Computed values

## gaseous Cr(C13H15)2 (C13H15 has SMILES CC(C)(C)[c-]1ccc2ccccc21), from the crystal with space group P21/c, Z = 2 per primitive cell
r²SCAN on an unrelaxed geometry taken from a crystal results
ΔE(S = 2 → S = 1): 57 kJ/mol
ΔE(S = 2 → S = 0): 168 kJ/mol